{"compound": "Mn5Ti(PO4)6", "space_group": "P1", "method": "r2SCAN+U", "shear modulus [GPa]": 54.0, "Young's modulus [GPa]": 142, "Poisson ratio": 0.32, "density [g/cm³]": 3.38, "hydrostatic bulk modulus [GPa]": 130, "universal anisotropy index": 0.24}
{"compound": "KBiZn4O7", "space_group": "P63mc", "method": "r2SCAN shifted to the HSE06 gap", "refractive index at 589 nm (across c)": 2.27, "refractive index at 589 nm (along c)": 2.43}